First-principles data

## iPrOH adsorbed on α-cristobalite SiO2(101) with 2.4 OSiMe3 and 2.4 OH per nm², coverage 0.61 per nm², intact
r2SCAN+rVV10 results
remark: one of several forms of this termination
d_min(H···O) for O-H···O hydrogen bonds donated by the surface: 1.71 Å
largest change in C–O bond distance upon adsorption: 0.010 Å